Simulation summary

compound & space group & functional & result \\
\hline
CaLaGaO$_{4}$ & #62 & hybrid DFT (HSE06) & calculated minimum vertical gap between the valence and conduction bands 5.18 eV \\
KAuPo & #109 & r2SCAN+rVV10 & magnetic moment per atom 0.00 Bohr magnetons per atom \\